DFT results

* copper dialuminide in I4/mcm, Mo_Al center: r²SCAN Bader charge of Mo -0.61 e, magnetic moment of Mo 0.0 μB, relaxation volume -2.1 Å³, shortest Mo-Al distance 2.54 Å, shortest Mo-Cu distance 2.74 Å
* H-terminated Si(100)-(2×1) (one H per dimer atom) vs. a-SiO2 (4.1 OH/nm²), initial uptake of dicarbonyl(cyclopentadienyl)(ethyl)ruthenium with no inhibitor, P_prec = 10 Pa: transition-state theory on ωB97M-V//r2SCAN+rVV10 (no better than guessing on published processes) (remark: r2SCAN+rVV10 missed its lab check on sticking probabilities; first steps on ideal surfaces, not a film's selectivity; one patch of a glass that a learned potential made; the slab has a lower form; this approach missed its lab check on selectivity; uptake on SiO2 is rough) log10 of the uptake rate on H-terminated Si over that on SiO2 (150 °C) -17.8, log10 of the uptake rate on H-terminated Si over that on SiO2 (250 °C) -14.2, log10 of the uptake rate on H-terminated Si over that on SiO2 (350 °C) -11.8
* amorphous In-Zn-O with In:Zn = 1:2, Zn atom (neighbours O at 1.88, 1.90 and 1.97 Å; H at 1.66 Å; nearest metal Zn at 2.77 Å; 1.66 Å from the defect) at interstitial H (charge 0; as H on metal; nearest metals Zn at 1.7 Å, In at 2.2 Å, Zn at 2.3 Å, Zn at 2.7 Å and In at 3.2 Å): r²SCAN (remark: a learned potential made the glass; the structure isn't a minimum in HSE06; the isotropic part lacks core polarization; this form is never the stable one in HSE06) isotropic ⁶⁷Zn hyperfine coupling -55.2 MHz, principal ⁶⁷Zn hyperfine value (smallest in size) -31.6 MHz, principal ⁶⁷Zn hyperfine value (middle in size) -59.5 MHz, principal ⁶⁷Zn hyperfine value (largest in size) -74.4 MHz
* single H substituting for one O in amorphous Sn–Zn oxide of composition Sn:Zn = 1:2, charge state 0, H–Zn bond lengths 1.65, 1.72 and 2.21 Å, nearest H–O distance 2.48 Å: r²SCAN (remark: a learned potential made the glass) Bader charge of H -0.40 e
* amorphous In-Ga-Zn oxide (In:Ga:Zn = 3:2:1), O atom (bonded to 3 In; to 4 In without the defect; 3.95 Å from the defect) at an O vacancy (charge 0; the missing O was bonded to 2 In and 2 Ga; nearest metals In at 1.9 Å, Ga at 2.2 Å, In at 2.3 Å, Ga at 2.4 Å and In at 2.9 Å): HSE06 on r2SCAN geometries (remark: such values missed their lab check; a learned potential made the glass) quadrupole coupling C_Q of ¹⁷O 3.76 MHz
* CHCHCHCHCCHC* on Ir(111): r2SCAN+rVV10//rev-vdW-DF2 (remark: the same calculation in rev-vdW-DF2 missed its lab check) formation energy (against CH4(g) and H2(g)) 6.71 eV
* clean NiAl(110), surface Al atom (bonded to 6 Ni and 4 Al, and to O of the adsorbate; 0.1 Å above the adsorbate-free surface's top heavy atom) beside intact adsorbed NO, areal coverage of 1.08 per square nanometer: RPBE ΔSCF on r2SCAN+rVV10 geometries (remark: its lab check passed, but had no case like this) core-level Al 2p3/2 binding-energy shift (relative to the substrate's own line) 0.60 eV
* Au adatom on Au(1 ML)/Ru(0001), pseudomorphic: r2SCAN+rVV10 (remark: not checked against measurements; the added element's arrangement is assumed) hopping diffusion barrier in the easiest direction 0.086 eV
* clean Ge(100)-p(2×2) surface with asymmetric dimers, C atom (in C2H5; bonded to 2 H and C, and to Ge of the surface) of reacted ZnEt2 (split into C2H5Zn (on Ge) and C2H5 (on Ge)), areal coverage of 0.78 per square nanometer: PBEsol ΔSCF on r2SCAN+rVV10 geometries (remark: its lab check passed, but had no case like this; other products may be lower) core-level C 1s binding energy (from the vacuum level of the adsorbate-free surface, calibrated to one measured line) 288.91 eV
* gas-phase dissociation AlH3(thf)⁺ → AlH2(thf)⁺ + H, thf: tetrahydrofuran: ωB97M-V//ωB97X-D3(BJ) (remark: not checked against measurements) dissociation energy at 0 K 0.23 eV
* a-Si3N4 (NH2 areal density = 4.3 nm⁻², NH areal density = 4.3 nm⁻²), etch step (*N)3Si(NH2) + HF(g) → (*N)2SiF(NH2) + *NH (HF breaking the Si-N back bond), initial d(Si-N) = 1.72, 1.75, 1.77, 1.77 Å at the reacting Si, 1.77 Å bond broken, cell area 1.16 nm²: r2SCAN+rVV10 (remark: one patch of a glass that a learned potential made; one site of one small amorphous model; the saddle covers only a later part of the step; the surface is metastable, as it has a lower form) Si-F distance at the transition state (a bond that the reaction forms) 2.36 Å, N-H distance at the transition state (a bond that the reaction forms) 1.05 Å, F-H distance at the transition state (a bond that the reaction breaks) 1.71 Å, Si-N distance at the transition state (a bond that the reaction breaks) 1.90 Å
* dissociative electron attachment to gas-phase GaCl2(OSiH3) yielding GaCl(OSiH3)⁻ + Cl: ωB97M-V//ωB97X-D3(BJ) (remark: not checked against measurements) thermochemical threshold energy at 0 K 1.12 eV
* amorphous phase of Ta2O5, reaction Ta-O + HF → Ta-F + H-O of one molecule with one Ta-O bond, for one 2.01 Å Ta–O bond chosen for its low-energy transition state, attacked Ta coordinated by 5 O, leaving O by 3 Ta, Ta–O–Ta angles 100° and 141° to that bond: transition-state theory on r2SCAN+rVV10 (remark: not checked against measurements; a learned potential made the glass; may be several orders of magnitude too high; the search is unsure in glasses with a metal; the attacked bond doesn't fully break; no tunnelling or back reaction) log10 of the rate constant in s⁻¹ (once the molecule is beside the bond, 25 °C) 5.9, log10 of the rate per bond in s⁻¹ (in equilibrium with the gas at 1 bar, 25 °C) 5.9
* gaseous WF3Cl, name: chlorotrifluorotungsten: r2SCAN-D4//ωB97X-D3(BJ) (remark: not checked against measurements) anion vertical detachment energy 2.38 eV
* surface-hydroxylated m-HfO2(-111) (2.3 OH_t and 2.3 OH_br per nm²), Br atom (in Br2HHfO; bonded to Hf, and to Hf of the surface; one of 2 alike) of the adsorbed product of the step O-HfBr3* + H2O → O-HfBr2(OH)* + HBr (earlier: HfBr4 binds at O-H and loses Br as HBr), areal coverage of 0.76 per square nanometer: HSE06 ΔSCF on r2SCAN+rVV10 geometries (remark: not checked against measurements; the product may have lower forms) core-level Br 3d5/2 binding-energy shift (relative to Br bonded to Hf in gaseous HfBr4) -2.25 eV
* initially clean Al(111) after adsorption of 10.9 I atoms per nm², 0.83 nm² slab cell: r2SCAN+rVV10 (remark: a rebuilt layer, which a real surface needn't reach) mean Bader charge (added I bonded to 1 Al) -0.70 e, mean I-Al bond length (added I bonded to 1 Al) 2.496 Å
* amorphous indium gallium zinc oxide with an atomic ratio of In:Ga:Zn = 1:2:1, Ga atom (bonded to 4 O at 1.83 to 1.91 Å), pristine structure from quench run 4: r2SCAN with semicore states (remark: such values missed their lab check; a learned potential made the glass) quadrupole coupling C_Q of ⁷¹Ga -19.3 MHz
* F-doped amorphous In-Zn-O (one F_O, In:Zn = 5:1), at an O site with original In–O bond lengths of 2.08, 2.13, 2.17 and 2.27 Å: HISS (remark: a learned potential made the glass; not checked against measurements; one site in one model; includes a lasting rearrangement of the glass) reaction energy of filling the O vacancy (negative if favourable) (from ½F2, charge 0 when empty and +1 when filled, Fermi level at the conduction band minimum) -5.20 eV, reaction energy of filling the O vacancy (negative if favourable) (from ½F2, charge +2 when empty and +1 when filled, Fermi level at the conduction band minimum) -4.91 eV
* a-InGaZnO4 (low density, 5.24 g/cc), O atom (neighbours Zn at 1.97 Å (which has 4 O), Zn at 1.99 Å (4 O), In at 2.15 Å (4 O), In at 2.20 Å (6 O); 2.56 Å from the defect) at an O vacancy holding one H (charge +1; as H on metal; the missing O was bonded to 2 In and 1 Zn; nearest metals In at 2.0 Å, In at 2.1 Å, Zn at 2.2 Å, Zn at 3.1 Å and Ga at 3.2 Å): HSE06 on r2SCAN geometries (remark: such values missed their lab check; a learned potential made the glass) quadrupole coupling C_Q of ¹⁷O 2.05 MHz, field-gradient asymmetry η 0.73
* vacant O site near the amorphous SiO2/monolayer MoS2 interface, within a-SiO2, 2.7 Å beyond interface 1, first shell of 2 Si: r2SCAN+rVV10 (remark: one site in one model; a metastable level in HSE06; not converged with the cell's size; the same calculation in HSE06 missed its lab check) transition level above valence band of monolayer MoS2 (+2/+1) 0.04 eV
* amorphous In-Ga-Zn oxide (In:Ga:Zn = 2:1:2), In atom (bonded to 6 O; to 5 O without the defect; 3.41 Å from the defect) at interstitial H (charge +1; as a hydroxyl; nearest metals Ga at 2.3 Å, Ga at 2.5 Å, Zn at 2.7 Å, Ga at 3.3 Å and In at 3.3 Å): r²SCAN (remark: such values missed their lab check, which had only other elements; a learned potential made the glass; includes a lasting rearrangement of the glass) quadrupole coupling C_Q of ¹¹⁵In -243 MHz, field-gradient asymmetry η 0.79
* α-cristobalite SiO2(101) with 4.9 single silanols per nm², after adsorbing 3.7 HCl per nm², 1.63 nm² cell: r2SCAN+rVV10 mean Bader charge before the modification (surface O bonded to 2 H of the added atoms) -1.46 e, mean Bader charge after the modification (surface O bonded to 2 H of the added atoms) -1.25 e
* Al8Mo3 in C2/m, (111) top surface, current in that plane and perpendicular to [1-10], single crystal with fully diffuse surfaces: r2SCAN + a Boltzmann size-effect model (remark: not checked against measurements; its bulk resistivity comes from a calculation that missed its lab check; it has a gap in HSE06, so may be no metal) square-wire resistivity at 295 K (5 nm wide) 1220 μΩ cm, square-wire resistivity at 295 K (10 nm wide) 742 μΩ cm, square-wire resistivity at 295 K (20 nm wide) 489 μΩ cm
* bare (111) face of copper, tetrakis(dimethylamido)zirconium adsorbed, in-plane cell area 0.88 nm²: transition-state theory on r2SCAN+rVV10 (remark: crowded by its periodic images) Arrhenius activation energy of molecular desorption (250 °C) 2.00 eV, log10 of the prefactor of molecular desorption in s⁻¹ (250 °C) 22.5, log10 of the rate constant of molecular desorption in s⁻¹ (150 °C) -1.3, log10 of the rate constant of molecular desorption in s⁻¹ (250 °C) 3.3, log10 of the rate constant of molecular desorption in s⁻¹ (350 °C) 6.3, log10 of the rate constant of molecular desorption in s⁻¹ (450 °C) 8.5
* disilicon dinitride oxide in Cmc21, B_Si-Vac_O complex, charge 0, spin 1/2, about C1 symmetry, nucleus: Si with 3 N at 1.73 to 1.74 Å, with the most spin: HSE net spin on the atom (in its Voronoi cell) 0.653 electrons, net s spin on the atom (in its PAW sphere) 0.095 electrons, net p spin on the atom (in its PAW sphere) 0.163 electrons, net d spin on the atom (in its PAW sphere) 0.015 electrons
* freestanding (110)-oriented rutile GeO2 (P42/mnm) film 4 cation layers thick, 2×1 cell, with 2 × (O replaced by 2 F) on each face per 36 Å² cell: LDA on r2SCAN+rVV10 geometries (remark: not checked against measurements) surface energy (mean of both faces, relative to the crystal and free HF and H2O at 0 K) 0.04 J/m², energy relative to the bulk rutile (P42/mnm) phase and free HF and H2O at 0 K 11.0 meV per cation, energy change from the bare film (per O replaced by 2 F, taking up HF and giving off H2O, negative if favorable) -1.382 eV, magnitude of the difference between its faces' vacuum levels 0.00 eV
* clean Si(001)-2×1 with rebonded SB steps, reaction PH3(g) → PH2* + H* (dissociative adsorption) at the two atoms of the upper terrace's last dimer (bare Si and bare Si), 4.73 nm² cell: rev-vdW-DF2//r2SCAN+rVV10 (remark: not checked against measurements; a bare dimer is flat rather than buckled in some state; the steps were kept buckled, though a level form with spins is lower in some methods) adsorption energy before reaction (negative if bound) -1.11 eV
* Mg-doped polar orthorhombic ZrO2 (Pca2₁) with Mg on 6.25% of cation sites and charge-compensating vacancies on 3.12% of O sites, stress-free, one Zr30Mg2O62 SQS, most favourable unconstrained ferroelectric reversal path identified in a cell of 32 f.u.: r2SCAN+rVV10 volume per cation site (at the transition state) 33.71 Å³, calculated band gap (at the transition state) 4.34 eV
* the reaction H2* → 2 H* on Rh(111) precovered with 7.9 O per nm², 1.01 nm² cell: RPBE//rev-vdW-DF2 (remark: the layer rearranges into a higher form than its reference, and a lower one may exist; the search may have missed a lower arrangement of the layer; getting through the layer probably has a higher barrier; it binds differently on the clean surface) energy of the transition state less that on the clean surface, both relative to the gas 0.67 eV
* the gas-phase reaction ZnH(NH2) → Zn(NH2) + H: a collision-limit estimate on ωB97M(2)//PBE0-D3(BJ) (remark: not checked against measurements) log10 of an upper bound on the high-pressure rate constant in s⁻¹ (200 °C) -21.5, log10 of an upper bound on the high-pressure rate constant in s⁻¹ (300 °C) -14.9, log10 of an upper bound on the high-pressure rate constant in s⁻¹ (400 °C) -10.2
* SrAg4Sb2 in R-3m, geometry optimized at the r²SCAN level: PBEsol + Boltzmann transport with a constant mean free path (remark: not checked against measurements) transverse orbital magnetoresistance Δρ/ρ (averaged over three axes, with field times mean free path at 100 T nm) 1.3 %, transverse orbital magnetoresistance Δρ/ρ (averaged over three axes, with field times mean free path at 1000 T nm) 49 %, longitudinal orbital magnetoresistance Δρ/ρ (averaged over three axes, with field times mean free path at 100 T nm) 0.50 %, longitudinal orbital magnetoresistance Δρ/ρ (averaged over three axes, with field times mean free path at 1000 T nm) 16 %
* anion dissociation (TiH3Cl⁻ → TiH2Cl⁻ + H, gas phase): ωB97M-V//ωB97X-D3(BJ) (remark: not checked against measurements) dissociation energy at 0 K 2.71 eV